Computed values

Task: estimate the r2SCAN-D4/SMD//B3LYP-D4 result for the aqueous cleavage of the Ga-O bond of Ga(OH)2(H2O)-OGa(OH)2(H2O) (a cluster model of Ga2O3) by two HF (3 further explicit waters, etchant at 1 mol/L, its parts already together, a path on which the metal first binds the new group) (remark: this method missed its lab check; the metal has fewer neighbors than in many solids, so may react far more easily than its film; the metal may hold too few waters; ωB97M-V's barriers on metals are below measured ones; forms with a further bridge, which can be much lower, were left out).
Answer: Gibbs energy barrier at 25 °C (largest rise from the reactants or any minimum reached first) 41.0 kJ/mol and log10 of the Eyring rate per bond in s⁻¹ (25 °C, 1 mol/L of preassociated etchant) 5.6

Q: What does r2SCAN with semicore states give for an O atom (bonded to 1 In, 1 Ga and 2 Zn at 1.84 to 2.49 Å) in amorphous mixed oxide of indium, gallium and zinc in the atomic proportions 4:2:3 (defect-free, melt-quenched sample 1) (remark: such values missed their lab check; a learned potential made the glass; the sign means little, as η is near 1)?
A: The quadrupole coupling C_Q of ¹⁷O is 2.81 MHz.

Task: estimate the transition-state theory on HSE06-D3(BJ)//r2SCAN+rVV10 result for the reaction H2(g) + Br* → H* + HBr(g) (exchange with a surface group; the two bonds swap partners) at a surface Si atom on (2×1) phase of Br-covered Si(001) (lateral cell area of 2.36 nm²) (remark: not checked against measurements).
Answer: log10 of the rate of crossing the barrier in s⁻¹ (from the gas at 1 Torr, per free site, 400 °C) -10.6, log10 of the rate of crossing the barrier in s⁻¹ (from the gas at 1 Torr, per free site, 600 °C) -7.2, log10 of the rate of crossing the barrier in s⁻¹ (from the gas at 1 Torr, per free site, 800 °C) -5.1 and log10 of the rate of crossing the barrier in s⁻¹ (from the gas at 1 Torr, per free site, 1000 °C) -3.6

Q: What does optB88-vdW//rev-vdW-DF2 give for an adlayer of WCp on Si-terminated tetragonal WSi2(112) (lateral cell area: 1.24 nm²) (remark: not checked against measurements; at best metastable in rev-vdW-DF2; a forced packing, past saturation)?
A: The mean formation energy per adsorbate (4.8 per nm², against W(s), CH4(g) and H2(g)) is 5.56 eV.